vdW-DF2 gives Ge2Zn2STe3 (P4/mmm) an energy of formation of -0.2 eV/atom.
WC predicts that tetragonal ordered Hg0.2Cd0.8Se (I-4) (remark: doubtful: it includes the strain energy of another functional's geometry) has an energy of formation of -0.5 eV/atom.
LAK predicts that ZnGa2S2TeSe (P1) (remark: doubtful: it includes the strain energy of another functional's geometry) has an energy of formation of -0.8 eV/atom.
rSCAN predicts that hexagonal Zr2PtPdGa2 (P-6m2) (remark: doubtful: it includes the strain energy of another functional's geometry) has an energy of formation of -0.9 eV/atom.
r2SCAN+D3(BJ)-ATM predicts that monoclinic Ti3C2O (C2/m) has an energy of formation of -1.7 eV/atom.
HSE06 gives Co2MgSi (Fm-3m) an energy of formation of -0.1 eV/atom.
r2SCAN gives Y4STe5 (C2/m) an energy of formation of -1.7 eV/atom.
PBEsol predicts that Mo2WIr3AlGe2 (Pm) has an energy of formation of -0.1 eV/atom.
PBEsol predicts that orthorhombic Rh3Co4Ni (Pmm2) has an energy of formation of 0.1 eV/atom.
mBEEF predicts that monoclinic CsKLiSb (P21/m) has an energy of formation of -0.6 eV/atom.
PBEsol predicts that tetragonal MnPdP (P4/nmm) has an energy of formation of -0.3 eV/atom.
PBEsol gives trigonal ordered Mg0.25Hg0.75Se0.75Te0.25 (P3m1) (remark: doubtful: it includes the strain energy of another functional's geometry) an energy of formation of -0.5 eV/atom.
WC gives tetragonal ordered AlAs0.75Sb0.25 (I-42m) an energy of formation of -0.4 eV/atom.
AM05 gives Hf2Al2C3 (C2/m) (remark: doubtful: it includes the strain energy of another functional's geometry) an energy of formation of -0.4 eV/atom.
LDA predicts that hexagonal Hf3Pt2PdAl3 (P-62m) (remark: doubtful: it includes the strain energy of another functional's geometry) has an energy of formation of -1.0 eV/atom.
r2SCAN predicts that orthorhombic CoPtGa8 (Cmmm) has an energy of formation of -0.2 eV/atom.